Computed values

## La2Y2NiBi3S (R3m), (01-18) surface
r²SCAN results
adsorption energy of whole H2 in r2SCAN: -0.67 eV

## MgZn2O3 (Cmc21), (100) surface
r²SCAN results
adsorption energy of whole H2 in r2SCAN: -0.13 eV

## La4Ga2O9 cuspidine, (11-1) slab
r²SCAN results
adsorption energy of whole H2 in r2SCAN: -0.18 eV

## La2O3 (No. 60), (100) slab
r²SCAN results
adsorption energy of whole H2 in r2SCAN: -0.14 eV

## Ni9Zn2Ga6Al (No. 148), (11-26) slab
r²SCAN results
adsorption energy of whole H2 in r2SCAN: -0.15 eV

## PbY2O2 (I4/mmm), (103) surface
r²SCAN results
adsorption energy of whole H2 in r2SCAN: -0.16 eV

## La2Zr2O7 (No. 227), (210) slab
r²SCAN results
adsorption energy of whole H2 in r2SCAN: -0.23 eV

## CsMo2O6 (Cmmm), (010) surface
r²SCAN results
adsorption energy of whole H2 in r2SCAN: -0.08 eV